Computed values

compound; symmetry; system; method; remark; result
monoclinic O2Zr; P2_1/c; W-on-Zr substitution (WZr), net spin 0 μB at charge +2 and 1 μB at charge +1; DFT-r2SCAN; "from an extrapolated curve; such barriers missed their lab check, and real ones can be far lower"; classical capture barrier from the configuration-coordinate curves (electron capture at charge +2) 0.31 eV
alpha-quartz O2Si; P3_221; Y-on-Si substitution (YSi), net spin 2 μB at charge +1 and 1 μB at charge 0; HISS; "it has rearranged away from the named sites; the same atoms are lower as another defect; such barriers missed their lab check, and real ones can be far lower"; "classical capture barrier from the configuration-coordinate curves (hole capture at charge 0) 0.00 eV; Marcus capture barrier (hole capture at charge 0) 0.00 eV"
monoclinic HfO2; P2_1/c; Na-on-Hf substitution (NaHf), net spin 0 μB at charge -1 and 1 μB at charge -2; DD-r2SCAN; "one charge is never the lowest (negative U); the carrier changes its orbital on the way; one vibration describes it poorly; from an extrapolated curve; such barriers missed their lab check, and real ones can be far lower"; "classical capture barrier from the configuration-coordinate curves (electron capture at charge -1) 0.02 eV; Marcus capture barrier (electron capture at charge -1) 0.04 eV"
β-Si3N4; P63/m; N on Si's site, net spin 1 μB at charge -2 and 0 μB at charge -3; DD-r2SCAN; such barriers missed their lab check, and real ones can be far lower; "classical capture barrier from the configuration-coordinate curves (electron capture at charge -2) 0.25 eV; Marcus capture barrier (electron capture at charge -2) 0.03 eV; Marcus capture barrier (hole capture at charge -3) 0.82 eV"
diamond cubic Si; -; pair made of an Au substitutional and a Te substitutional (AuSi–TeSi), net spin 1 μB at charge 0 and 0 μB at charge -1; HISS; such barriers missed their lab check, and real ones can be far lower; "classical capture barrier from the configuration-coordinate curves (electron capture at charge 0) 0.05 eV; Marcus capture barrier (electron capture at charge 0) 0.03 eV; Marcus capture barrier (hole capture at charge -1) 1.45 eV"
4H-CSi; P6_3mc; Ni-on-Si substitution (NiSi), on the hexagonal site of Si, net spin 2 μB at charge 0 and 3 μB at charge -1; HISS; "from an extrapolated curve; such barriers missed their lab check, and real ones can be far lower"; classical capture barrier from the configuration-coordinate curves (hole capture at charge -1) 0.47 eV
HfZrO4; Pc; vacancy of O, on the O site with 2 Hf + 1 Zr neighbours at a mean 2.11 Å, net spin 0 μB at charge +2 and 1 μB at charge +1; DFT-HSE06; "the host also self-traps holes; such barriers missed their lab check, and real ones can be far lower"; "classical capture barrier from the configuration-coordinate curves (hole capture at charge +1) 1.75 eV; Marcus capture barrier (hole capture at charge +1) 1.44 eV"
GaInO4Zn; P2/m; Sb-on-Ga substitution (SbGa), with its cations ordered, net spin 0 μB at charge +2 and 1 μB at charge +1; HISS; "one charge is never the lowest (negative U); from an extrapolated curve; such barriers missed their lab check, and real ones can be far lower"; "classical capture barrier from the configuration-coordinate curves (electron capture at charge +2) 0.10 eV; Marcus capture barrier (electron capture at charge +2) 0.12 eV; Marcus capture barrier (hole capture at charge +1) 0.71 eV"